First-principles data

* Ir, boron hopping between interstitial positions, path: the lowest for long-range travel: PBEsol (remark: this method missed its lab check) migration barrier at a hydrostatic volumetric strain of -1.5% 2.555 eV, migration barrier at a hydrostatic volumetric strain of +1.5% 2.336 eV, migration energy at -2% biaxial strain in the (111) plane for the most favorable orientation 2.375 eV, E_m under [100] uniaxial stress at -1% strain (most favourable orientation) 2.467 eV, E_m under [100] uniaxial stress at +1% strain (most favourable orientation) 2.404 eV
* Ag, migration of the Cu_Ag–Vac_Ag pair, path: the lowest for long-range travel: PBEsol (remark: a rival form or path lies close; this method missed its lab check) migration barrier at a hydrostatic volumetric strain of -1.5% 0.747 eV, migration barrier at a hydrostatic volumetric strain of +1.5% 0.679 eV, migration energy at -2% biaxial strain in the (111) plane for the most favorable orientation 0.739 eV, migration energy at +2% biaxial strain in the (111) plane for the most favorable orientation 0.649 eV, E_m under [100] uniaxial stress at -1% strain (most favourable orientation) 0.695 eV, E_m under [100] uniaxial stress at +1% strain (most favourable orientation) 0.669 eV
* 4H-SiC (P6_3mc), germanium hopping between interstitial positions, path: the lowest for long-range travel within one plane, charge 0: r2SCAN (remark: a rival form or path lies close; not checked against measurements) migration barrier at a hydrostatic volumetric strain of -1.5% 1.802 eV, migration barrier at a hydrostatic volumetric strain of +1.5% 1.962 eV, activation energy for migration under +2% biaxial strain in the (001) plane 2.154 eV, E_m under [100] uniaxial stress at -1% strain (most favourable orientation) 1.814 eV, E_m under [100] uniaxial stress at +1% strain (most favourable orientation) 1.897 eV
* corundum (Al2O3), silver hopping between interstitial positions, path: the lowest for long-range travel, charge +2: r2SCAN (remark: a rival form or path lies close; the supercell may bias an open shell's anisotropy; not checked against measurements) migration barrier at a hydrostatic volumetric strain of -1.5% 2.241 eV, migration barrier at a hydrostatic volumetric strain of +1.5% 2.005 eV, activation energy for migration under -2% biaxial strain in the (001) plane 2.088 eV, activation energy for migration under +2% biaxial strain in the (001) plane 2.104 eV, E_m under [100] uniaxial stress at -1% strain (most favourable orientation) 2.104 eV, E_m under [100] uniaxial stress at +1% strain (most favourable orientation) 2.137 eV
* zincblende ZnS (F-43m), migration of the O_S–Vac_S pair, path: the lowest for long-range travel, charge +2: r2SCAN (remark: not checked against measurements) migration barrier at a hydrostatic volumetric strain of -1.5% 1.956 eV, migration barrier at a hydrostatic volumetric strain of +1.5% 1.772 eV, migration energy at -2% biaxial strain in the (001) plane for the most favorable orientation 1.879 eV, migration energy at +2% biaxial strain in the (001) plane for the most favorable orientation 1.739 eV, E_m under [110] uniaxial stress at -1% strain (most favourable orientation) 1.868 eV, E_m under [110] uniaxial stress at +1% strain (most favourable orientation) 1.831 eV
* Mo, vacancy-mediated vanadium diffusion on the molybdenum sublattice, path: the lowest for long-range travel: PBEsol (remark: a rival form or path lies close; this method missed its lab check) migration barrier at a hydrostatic volumetric strain of -1.5% 1.423 eV, migration barrier at a hydrostatic volumetric strain of +1.5% 1.372 eV, migration energy at -2% biaxial strain in the (110) plane for the most favorable orientation 1.352 eV, migration energy at +2% biaxial strain in the (110) plane for the most favorable orientation 1.280 eV, E_m under [100] uniaxial stress at -1% strain (most favourable orientation) 1.401 eV, E_m under [100] uniaxial stress at +1% strain (most favourable orientation) 1.384 eV
* wurtzite AlN (P63mc), Si migration by the vacancy mechanism, path: the lowest for long-range travel within one plane, on Al's site, paired with a vacancy of Al, charge -2: r2SCAN (remark: a rival form or path lies close; not checked against measurements) migration barrier at a hydrostatic volumetric strain of -1.5% 3.282 eV, migration barrier at a hydrostatic volumetric strain of +1.5% 3.441 eV, activation energy for migration under -2% biaxial strain in the (001) plane 3.182 eV, activation energy for migration under +2% biaxial strain in the (001) plane 3.538 eV, E_m under [100] uniaxial stress at -1% strain (most favourable orientation) 3.231 eV, E_m under [100] uniaxial stress at +1% strain (most favourable orientation) 3.347 eV
* cubic diamond (C), titanium hopping between interstitial positions, path: the lowest for long-range travel, charge 0: r2SCAN (remark: this method missed its lab check) migration barrier at a hydrostatic volumetric strain of -1.5% 1.533 eV, migration barrier at a hydrostatic volumetric strain of +1.5% 1.522 eV, migration energy at -2% biaxial strain in the (001) plane for the most favorable orientation 1.501 eV, migration energy at +2% biaxial strain in the (001) plane for the most favorable orientation 1.477 eV, E_m under [110] uniaxial stress at -1% strain (most favourable orientation) 1.647 eV, E_m under [110] uniaxial stress at +1% strain (most favourable orientation) 1.639 eV
* monoclinic ZrO2 (P21/c), Ti migration by the interstitial mechanism, path: the lowest for long-range travel along one line, charge +2: r2SCAN (remark: a change of spin could lower the barrier; a rival form or path lies close; not checked against measurements) migration barrier at a hydrostatic volumetric strain of -1.5% 2.845 eV, migration barrier at a hydrostatic volumetric strain of +1.5% 2.415 eV, activation energy for migration under -2% biaxial strain in the (001) plane 2.531 eV, activation energy for migration under +2% biaxial strain in the (001) plane 2.503 eV, activation energy for migration with uniaxial stress along [100] giving -1% strain 2.745 eV, activation energy for migration with uniaxial stress along [100] giving +1% strain 2.521 eV
* Si, migration of the Sb_Si–Vac_Si pair, path: the lowest for long-range travel, charge -1: r2SCAN (remark: a rival form or path lies close; this method missed its lab check) migration barrier at a hydrostatic volumetric strain of -1.5% 1.231 eV, migration barrier at a hydrostatic volumetric strain of +1.5% 1.260 eV, migration energy at -2% biaxial strain in the (001) plane for the most favorable orientation 1.069 eV, migration energy at +2% biaxial strain in the (001) plane for the most favorable orientation 1.013 eV, E_m under [110] uniaxial stress at +1% strain (most favourable orientation) 1.274 eV
* rocksalt TiC (Fm-3m), migration of the O_C–Vac_C pair, path: the lowest for long-range travel: PBEsol (remark: a rival form or path lies close; not checked against measurements) migration barrier at a hydrostatic volumetric strain of -1.5% 3.359 eV, migration barrier at a hydrostatic volumetric strain of +1.5% 3.108 eV, migration energy at -2% biaxial strain in the (001) plane for the most favorable orientation 3.391 eV, migration energy at +2% biaxial strain in the (001) plane for the most favorable orientation 2.842 eV, E_m under [100] uniaxial stress at -1% strain (most favourable orientation) 3.240 eV, E_m under [100] uniaxial stress at +1% strain (most favourable orientation) 3.156 eV
* bixbyite In2O3 (Ia-3), gallium hopping between interstitial positions, path: the lowest for long-range travel, charge +3: r2SCAN (remark: a rival form or path lies close; not checked against measurements) migration barrier at a hydrostatic volumetric strain of -1.5% 0.979 eV, migration barrier at a hydrostatic volumetric strain of +1.5% 1.094 eV, E_m under [110] uniaxial stress at -1% strain (most favourable orientation) 0.970 eV, E_m under [110] uniaxial stress at +1% strain (most favourable orientation) 1.019 eV
* C54-TiSi2, hydrogen hopping between interstitial positions, path: the lowest for long-range travel along one line: PBEsol (remark: a rival form or path lies close; not checked against measurements) migration barrier at a hydrostatic volumetric strain of -1.5% 0.454 eV, migration barrier at a hydrostatic volumetric strain of +1.5% 0.428 eV, activation energy for migration under -2% biaxial strain in the (001) plane 0.513 eV, activation energy for migration under +2% biaxial strain in the (001) plane 0.381 eV, activation energy for migration with uniaxial stress along [100] giving -1% strain 0.470 eV, activation energy for migration with uniaxial stress along [100] giving +1% strain 0.413 eV
* beta-Ga2O3 (C2/m), S migration by the interstitial mechanism, path: the lowest for long-range travel along one line, charge 0: r2SCAN (remark: a rival form or path lies close; not checked against measurements) migration barrier at a hydrostatic volumetric strain of -1.5% 0.371 eV, migration barrier at a hydrostatic volumetric strain of +1.5% 0.471 eV, activation energy for migration under -2% biaxial strain in the (001) plane 0.215 eV, activation energy for migration under +2% biaxial strain in the (001) plane 0.609 eV, activation energy for migration with uniaxial stress along [100] giving -1% strain 0.411 eV, activation energy for migration with uniaxial stress along [100] giving +1% strain 0.429 eV
* rutile SnO2, lithium hopping between interstitial positions, path: the lowest for long-range travel along one line, charge +1: r2SCAN (remark: not checked against measurements) migration barrier at a hydrostatic volumetric strain of -1.5% 0.114 eV, migration barrier at a hydrostatic volumetric strain of +1.5% 0.138 eV, activation energy for migration under -2% biaxial strain in the (001) plane 0.129 eV, activation energy for migration under +2% biaxial strain in the (001) plane 0.118 eV, E_m under [100] uniaxial stress at -1% strain (most favourable orientation) 0.108 eV, E_m under [100] uniaxial stress at +1% strain (most favourable orientation) 0.107 eV
* rhombohedral LaAlO3 (R-3c), Cl migration by the interstitial mechanism, path: the lowest for long-range travel, charge +1: r2SCAN (remark: rough, as the host's stress is far from linear; a rival form or path lies close; depends on the cell's size; not checked against measurements) migration barrier at a hydrostatic volumetric strain of -1.5% 1.707 eV, migration barrier at a hydrostatic volumetric strain of +1.5% 1.718 eV, activation energy for migration under +2% biaxial strain in the (001) plane 1.954 eV, E_m under [100] uniaxial stress at -1% strain (most favourable orientation) 1.748 eV